DFT results

With WC, we obtain for Heusler TiCo2Al (110) (space group Fm-3m) (4.1 Å slab) a magnetic moment of 0.00 μB per atom.

Calculations on Ti3Co2Ni2Zn (space group Cm) with r2SCAN yield a magnetic moment of 0.49 μB per atom.

Calculations on Co3Si (110) (space group Cmcm) (14.2 Å slab) with N12 yield a magnetic moment of 0.73 μB per atom.

With r²SCAN+rVV10, we obtain for epsilon-HFeO2 a magnetic moment of 1.25 μB per atom.

Calculations on CrAl4 (101) (space group I4/m) (12.1 Å slab) with r²SCAN+SOC yield a magnetic moment of 0.46 μB per atom.

Calculations on LaCu2F6 (space group C2/m) with HISS yield a magnetic moment of 0.11 μB per atom.

With rMS-RPBEl, we obtain for GdScSb (space group P4/nmm) a magnetic moment of 2.37 μB per atom.

With HSE06, we obtain for a film with its surfaces parallel to the (101) planes of Pd2AgCu3 (approx. thickness: 8 Å, orientation: {310} (parent cubic basis), substitution: Ni for outermost Cu) a magnetic moment of 0.12 μB per atom.

Calculations on RuNi2Cu2 (11-20) (space group R-3m) (6.4 Å slab) with r2SCAN yield a magnetic moment of 0.31 μB per atom.

With r2SCAN, we obtain for Ti2CoAl (11-20) (space group R3m) (7.1 Å slab) (remark: doubtful) a magnetic moment of 0.39 μB per atom.

With HSE06, we obtain for NbFe4B2 (100) (space group Cmmm) (6.7 Å slab) a magnetic moment of 1.56 μB per atom.

With r2SCAN, we obtain for a film with its surfaces parallel to the (110) planes of ThSb (thickness of about 11 Å, with substitution of the outermost Th by Ce) a magnetic moment of 0.49 μB per atom.

With PBEsol, we obtain for the (010) surface of FeCr2Se4 (space group C2/m) (5.4 Å film) (remark: doubtful) a magnetic moment of 0.27 μB per atom.

With r2SCAN, we obtain for CoAu5In4 (010) (space group Cm) (6.6 Å slab) a magnetic moment of 0.18 μB per atom.

With PBEsol, we obtain for a film with its surfaces parallel to the (110) planes of HfTiCu (thickness of about 11 Å, with substitution of the outermost Cu by Pd) a magnetic moment of 0.10 μB per atom.

With r²SCAN+rVV10, we obtain for Hf3ZrCo4Ni4In4 (space group P-43m) a magnetic moment of 0.49 μB per atom.

Calculations on NiTa2F12 (space group P-1) with r2SCAN yield a magnetic moment of 0.13 μB per atom.

Calculations on NiAg2Cu4 (100) (space group I4mm) (4.1 Å slab) with LDA yield a magnetic moment of 0.06 μB per atom.

With HSE06, we obtain for RuCo2Al (110) (space group Fm-3m) (8.2 Å slab) a magnetic moment of 1.29 μB per atom.

Calculations on a (001) film of Pd4Au3 (about 10 Å thick ({110} on the underlying cubic axes), with Ni for the outermost Pd) with r2SCAN yield a magnetic moment of 0.35 μB per atom.

With r2SCAN, we obtain for a film with its surfaces parallel to the (110) planes of HfFeRhAl (thickness of about 9 Å, with substitution of the outermost Al by In) a magnetic moment of 0.22 μB per atom.

Calculations on CaCr2O6 (space group C2/m) with r2SCAN yield a magnetic moment of 0.22 μB per atom.

With PBEsol, we obtain for MnCo2PdNi4 (space group P-4m2) a magnetic moment of 1.11 μB per atom.

Calculations on a film with its surfaces parallel to the (100) planes of KMnF3 (thickness of about 9 Å, with substitution of the outermost F by Br) with PBEsol yield a magnetic moment of 1.00 μB per atom.